Computed values

Formula, Space group, System, Method, Result
graphite (carbon), P63/mmc, "cobalt substitutional (site 1 of 2), dopant: Co, 2.08%", rev-vdW-DF2, lattice constant a 2.490 Å; lattice constant c 6.649 Å; mean distance from the doped site to its 3 nearest neighbours 1.674 Å; change in volume per atom 2.494 %
In2Ag4Au5, Pbam, -, PBEsol, lattice constant a 6.969 Å; lattice constant b 18.64 Å; lattice constant c 3.061 Å; density 13.75 g/cm³; mean distance to the nearest neighbour 2.842 Å; shortest distance between two atoms 2.834 Å
chalcopyrite cadmium silicon arsenide, -, "silver atom occupying a silicon lattice site, 1 out of 8", r2SCAN, lattice constant a 5.897 Å; lattice constant c 11.17 Å; mean distance from the doped site to its 4 nearest neighbours 2.525 Å; change in volume per atom 1.400 %
ZnCd3S3Te, Cm, "manganese atom occupying a zinc lattice site, 1 out of 4", r2SCAN, lattice constant a 15.59 Å; lattice constant b 4.189 Å; lattice constant c 7.241 Å; mean distance from the doped site to its 4 nearest neighbours 2.530 Å; change in volume per atom 0.570 %
Mn5Si, P-62m, -, r2SCAN, lattice constant a 4.242 Å; lattice constant c 4.068 Å
Ca2AlO4, I4/mmm, -, r2SCAN, lattice constant a 3.686 Å; lattice constant c 11.79 Å
Al2In3As2Sb3, Cm, "zinc atom occupying an aluminum lattice site (site 2 of 2), 1 out of 6", r2SCAN, lattice constant a 7.526 Å; lattice constant b 4.359 Å; lattice constant c 18.36 Å; mean distance from the doped site to its 4 nearest neighbours 2.621 Å; change in volume per atom -0.987 %
Pt2Se3Te, P2/m, "bismuth atom occupying a tellurium lattice site, 1 out of 4", r2SCAN+rVV10, lattice constant a 6.623 Å; lattice constant b 3.822 Å; lattice constant c 10.41 Å; mean distance from the doped site to its 3 nearest neighbours 2.737 Å; change in volume per atom -0.252 %
Ga2AuAgSe4, I-4, -, r2SCAN, lattice constant a 5.960 Å; lattice constant c 11.12 Å
Pd6VTa, P4/mmm, "niobium atom occupying a tantalum lattice site, 1 out of 4", r2SCAN, lattice constant a 5.555 Å; lattice constant c 3.898 Å; mean distance from the doped site to its 12 nearest neighbours 2.772 Å; change in volume per atom 0.033 %
Rh3BaGe2, Imma, -, PBEsol, lattice constant a 7.309 Å; lattice constant b 10.06 Å; lattice constant c 5.798 Å
BiNiO4, I41md, -, r2SCAN, lattice constant a 6.732 Å; lattice constant c 6.156 Å; density 7.895 g/cm³; mean distance to the nearest neighbour 1.929 Å; mean distance from Bi to its 6 nearest neighbours 2.102 Å
TaHf2S5Te, P1, -, r2SCAN+D3(BJ), lattice constant a 3.581 Å; lattice constant b 6.182 Å; lattice constant c 9.489 Å
YbCsCl3, R-3m, "rubidium atom occupying a cesium lattice site, 1 out of 7", r2SCAN, lattice constant a 7.633 Å; lattice constant c 9.385 Å; mean distance from the doped site to its 12 nearest neighbours 3.799 Å; change in volume per atom -0.244 %
Rh4YLa2Sb3, P-4m2, -, r2SCAN, lattice constant a 4.421 Å; lattice constant c 11.38 Å
dicobalt germanide, -, "(100) slab, thickness t ≈ 7 Å", PBEsol, lattice constant a 3.769 Å; lattice constant b 7.129 Å; mean distance to the nearest neighbour 2.313 Å; height between the outermost atoms 6.244 Å